Formula, System, Functional, Remark, Isotropic component of the ¹⁷⁷Hf hyperfine tensor [MHz], Dipolar ¹⁷⁷Hf hyperfine coupling constant T (A∥ = a_iso + 2T) [MHz]
m-HfO2, "Ba-Ta pair (Ba_Hf–Ta_Hf), charge 0, spin 1/2, about C1 symmetry, nucleus: Hf with 7 O at 1.97 to 2.45 Å, 2.27 Å from the atom with the most spin", DD-PBE0 on HSE06 geometries, this charge is never the stable one; the isotropic part lacks core polarization, -20.7, -0.57